DFT results

According to transition-state theory on r2SCAN+rVV10, the reaction HfCl4 → HfCl3* + Cl* at a full inhibitor layer of butyl(dimethylamino)dimethylsilane (bound by SiMe2(nBu)(NMe2) + H* → SiC6H15* + C2H7N; 2.5 per nm²), less one molecule per cell, on amorphous HfO2 with 6.7 OH per nm² (1.19 nm² cell, gas at 10 Pa) (remark: not checked against measurements; an unconfirmed saddle; one patch of a glass that a learned potential made; with estimated vibrations) has a log10 of the forward prefactor in s⁻¹ at 250 °C, with the adsorbed state as the initial state of 12.1 and a log10 of the surface reaction rate constant relative to the adsorbed state, k in s⁻¹, T = 250 °C of -2.6.